First-principles data

r2SCAN ΔSCF on r2SCAN+rVV10 geometries gives a C atom (in C6H16NSi; bonded to 3 H and C; one of 4 alike) of reacted SiH3(NiPr2) (split into C6H16NSi (on Cu) and H (on Cu)) on clean (111) surface of copper (1.14 nm⁻² coverage) (remark: not checked against measurements; other products may be lower; the hole is probably overscreened in this small cell; a charge-transfer final state, so the main line may lie higher) a C 1s binding energy shift with respect to C bound to 3 H and another C in gaseous SiH3(NiPr2) (adsorbate-free surface's work function added) of -0.09 eV.
HSE06 ΔSCF on r2SCAN+rVV10 geometries gives a C atom (bonded to 3 H and N; one of 6 alike) of intact adsorbed SiH(NMe2)3 on bare anatase TiO2(101) (coverage 0.86 per nm²) (remark: not checked against measurements; at best metastable, as a reacted form is lower) a C 1s binding energy shift with respect to C bound to 3 H and one N in gaseous tris(dimethylamino)silane of -0.23 eV.
HSE06 ΔSCF on r2SCAN+rVV10 geometries predicts that a C atom (in C10H10O3Y; bonded to H, O and 2 C; one of 2 alike) of the adsorbed product of the step O-Y(C5H5)2* + O3 → O-Y(C5H5)(C5H5O3)* (earlier: YCp3 binds at O-H and loses Cp as CpH) on α-cristobalite SiO2(101) surface with 4.9 single silanol groups per nm² (0.61 nm⁻² coverage) (remark: not checked against measurements; the product may have lower forms) has a core-level C 1s binding-energy shift (relative to C bonded to H, 2 C and Y in gaseous YCp3) of 2.14 eV.
PBEsol ΔSCF on r2SCAN+rVV10 geometries gives a C atom (bonded to 3 H and N; one of 4 alike) of intact adsorbed W(NtBu)2(NMe2)2 on clean (0001) surface of ruthenium (0.63 nm⁻² coverage) (remark: not checked against measurements; partly dissociated, with a bond stretched by over 18%; at best metastable, as a reacted form is lower) a core-level C 1s binding-energy shift (relative to C bonded to 3 H and N in gaseous W(NtBu)2(NMe2)2, after adding the adsorbate-free surface's work function) of -0.47 eV.
PBEsol ΔSCF on r2SCAN+rVV10 geometries predicts that a C atom (bonded to 3 H and C; 2.0 Å above the adsorbate-free surface's top heavy atom; one of 2 alike) of intact adsorbed AlEt3 on clean β-Si3N4(0001) surface (0.67 nm⁻² coverage) (remark: not checked against measurements; the surface is metastable, as it has a lower form; at best metastable, as a reacted form is lower) has a C 1s binding energy shift relative to C bonded to 3 H and C in gas-phase AlEt3 of 0.46 eV.
PBEsol ΔSCF on r2SCAN+rVV10 geometries gives a C atom (in C6H17HfN2O; bonded to 2 H, N and C; C-N 1.46 Å, C-C 1.53 Å) of the adsorbed product of the step O-Hf(NEtMe)3* + H2O → O-Hf(NEtMe)2(OH)* + HNEtMe (earlier: Hf(NEtMe)4 binds at O-H and loses NEtMe as HNEtMe) on amorphous InGaZnO4 with 6.9 OH per nm² (coverage 0.86 per nm²) (remark: not checked against measurements; one small patch, and a learned potential made the glass; the surface is metastable, as it has a lower form; the product may have lower forms) a C 1s binding energy shift relative to C bonded to 2 H, N and C in gas-phase Hf(NEtMe)4 of -1.07 eV.
HSE06 ΔSCF on r2SCAN+rVV10 geometries gives a C atom (in C6H18N3Ti; bonded to 3 H and N; one of 6 alike) of the adsorbed product of the step O-H* + Ti(NMe2)4 → O-Ti(NMe2)3* + HNMe2 on Ge(100)-(2×1) slab with one OH at the same end of every dimer in a row and one H at the opposite end (0.78 nm⁻² coverage) (remark: not checked against measurements; the product may have lower forms) a C 1s binding energy shift with respect to C bonded to 3 H and N in gaseous tetrakis(dimethylamido)titanium, average of 8 such atoms of -0.94 eV.
PBEsol ΔSCF on r2SCAN+rVV10 geometries gives a C atom (bonded to 3 H and C; one of 2 alike) of intact adsorbed iPrOH on hydroxylated wurtzite ZnO(0001), with 5.6 bridging OH per nm² (coverage 0.92 per nm²) (remark: not checked against measurements; the slab has an unscreened polarization field; at best metastable, as a reacted form is lower; a bond of the surface opens) a C 1s BE shift relative to C bonded to 3 H and C in isolated gas-phase IPA, 2-atom average of -1.89 eV.
r2SCAN ΔSCF on r2SCAN+rVV10 geometries gives a C atom (in a molecule with no bond to the surface; bonded to 3 H and Pt; one of 3 alike) of intact adsorbed Pt(MeCp)Me3 on surface-hydroxylated (0001) α-Al2O3 (areal density of bridging OH = 15.3 nm⁻²) (0.73 nm⁻² coverage) (remark: not checked against measurements) a core-level C 1s binding-energy shift (relative to C bonded to 3 H and Pt in gaseous Pt(MeCp)Me3) of -0.66 eV, an initial-state part of the C 1s shift (relative to C bonded to 3 H and Pt in gaseous Pt(MeCp)Me3) of -0.05 eV and a final-state (screening) part of the C 1s shift (relative to C bonded to 3 H and Pt in gaseous Pt(MeCp)Me3) of -0.61 eV.
HSE06 ΔSCF on r2SCAN+rVV10 geometries predicts that a C atom (in CH3O; bonded to 3 H and O) of reacted MeOH (split into CH3O (on Hf) and H (on O)) on pristine am-HfO2 surface (0.84 nm⁻² coverage) (remark: not checked against measurements; one small patch, and a learned potential made the glass; other products may be lower) has a C 1s XPS chemical shift from C bound to 3 H and one O in gaseous methanol of -1.45 eV.
r2SCAN ΔSCF on r2SCAN+rVV10 geometries gives a C atom (bonded to O and 3 C; C-O 1.44 Å, C-C 1.53 Å; one of 3 alike) of intact adsorbed Hf(OtBu)4 on clean (110) surface of molybdenum (0.65 nm⁻² coverage) (remark: not checked against measurements) a core-level C 1s binding-energy shift (relative to C bonded to O and 3 C in gaseous Hf(OtBu)4, after adding the adsorbate-free surface's work function) of -0.28 eV, an initial-state part of the C 1s shift (relative to C bonded to O and 3 C in gaseous Hf(OtBu)4, after adding the adsorbate-free surface's work function) of 1.74 eV and a final-state (screening) part of the C 1s shift (relative to C bonded to O and 3 C in gaseous Hf(OtBu)4, after adding the adsorbate-free surface's work function) of -2.02 eV.
HSE06 ΔSCF on r2SCAN+rVV10 geometries gives a C atom (bonded to 2 H and 2 C) of intact adsorbed (3-aminopropyl)triethoxysilane on hydroxyl-covered monoclinic ZrO2(-111) with a bridging OH density of 4.5 × 10¹⁴ cm⁻² (0.75 nm⁻² coverage) (remark: not checked against measurements; a bond of the surface opens) a core-level C 1s binding-energy shift (relative to C bonded to 2 H and 2 C in gaseous APTES) of -0.02 eV.
RPBE ΔSCF on r2SCAN+rVV10 geometries predicts that a C atom (bonded to H and 2 C, and to W of the surface; C-C 1.44 to 1.47 Å, C-surface W 2.19 Å; one of 2 alike) of intact adsorbed benzaldehyde on clean (110) surface of tungsten (0.88 nm⁻² coverage) (remark: not checked against measurements) has a core-level C 1s binding-energy shift (relative to C bonded to H and 2 C in gaseous benzaldehyde, C-C 1.39 Å, after adding the adsorbate-free surface's work function) of -2.03 eV.
HSE06 ΔSCF predicts that a C atom (bonded to 2 H at 1.08 to 1.10 Å and 2 Si at 1.94 to 1.98 Å; bonded to the added H; 0.7 Å into the amorphous SiO2 from the interface at the Si face (0001) of 4H-SiC) at interstitial H (charge 0; spin moment 1 μB; 1.1 Å into the amorphous SiO2 from the interface at the Si face (0001) of 4H-SiC) in a stack of SiO2/4H-SiC structure (polar faces) after nitridation (remark: atoms' shifts narrowly missed their lab check; one small model of the interface; the mean of any spin-split line; includes this model's interface dipole) has a C 1s binding energy shift with respect to the average in the interior of defect-free 4H-SiC of 0.11 eV.
HSE06 ΔSCF on r2SCAN+rVV10 geometries predicts that a C atom (bonded to H and 2 C; one of 3 alike) of intact adsorbed pyridine on F–Si(111) (one Si–F bond per top-layer atom) (0.87 nm⁻² coverage) (remark: not checked against measurements; an idealized termination; less sure, as electrons probably drifted into a level that the hole pulls down) has a core-level C 1s binding-energy shift relative to C bonded to H and 2 C in gaseous pyridine, a mean over 3 such atoms of 1.17 eV.
r2SCAN ΔSCF on r2SCAN+rVV10 geometries predicts that a C atom (in C8H10O2Ru; bonded to 3 H and C; one of 2 alike) of the adsorbed product of the step Ru(dmbd)(CO)3 → Ru(dmbd)(CO)2* + CO* (dmbd = 2,3-dimethylbutadiene) on Pt(111), with a quarter layer of O in fcc hollows (2×2) (coverage 0.94 per nm²) (remark: not checked against measurements; the program warned about the relaxation's electronic state; the product may have lower forms) has a core-level C 1s binding-energy shift (relative to C bonded to 3 H and C in gaseous Ru(dmbd)(CO)3, after adding the adsorbate-free surface's work function) of -0.61 eV, an initial-state part of the C 1s shift (relative to C bonded to 3 H and C in gaseous Ru(dmbd)(CO)3, after adding the adsorbate-free surface's work function) of 1.04 eV and a final-state (screening) part of the C 1s shift (relative to C bonded to 3 H and C in gaseous Ru(dmbd)(CO)3, after adding the adsorbate-free surface's work function) of -1.65 eV.